Compound  System  Method  Remark  Thermodynamic charge-state transition energy (-1/-2) measured from the valence band top of amorphous Al2O3 [eV]
oxygen vacancy near the a-Al2O3/a-SiO2 interface  5.2 Å into the a-Al2O3 from interface 1  DFT-HSE06  one site in one model; a metastable level; the glass itself may hold the carrier; this method missed its lab check  4.76